First-principles data

| Crystal | Space group | Case | Theory | Remark | Result |
|---|---|---|---|---|---|
| BaSrZrTiO6 | F-43m | +2% biaxial strain in the (001) plane | PBE | - | calculated band gap 2.14 eV |
| orthorhombic NaOH | - | +1.8% shear strain between [100] and [010] | PBE | doubtful | hole mass (harmonic mean over directions) 1.442 m_e |
| Ga4As3P | P-43m | - | GFN1-xTB (tight binding) | - | Vickers hardness (empirical estimate) 4.809 GPa; longitudinal speed of sound in a polycrystal 4.685 km/s; transverse speed of sound in a polycrystal 2.602 km/s; elastic Debye temperature 300.9 K |
| Hf1 O9 Si3 Sr1 | P6̄c2 | - | r2SCAN | - | mean electron mass 0.52 electron masses |
| Sn2CSe6 | C222 | - | PBE | - | volume 35.1 Å³ per atom |
| MgZnTe2 | P3m1 | -1% biaxial strain in the (0001) plane | PBE | - | calculated band gap 1.27 eV |
| AlB5N4P2 | P3m1 | - | LDA | - | density of states within about 0.4 eV of the Fermi level 0.141 states/eV per atom |
| Ni3 Ru1 | Pmmn | +1.12% shear strain between [001] and [100] | LDA | - | density of states within about 0.2 eV of the Fermi level 1.750 states/eV per atom; energy relative to the unstrained cell 0.326 meV/atom; shear stress 0.865 GPa |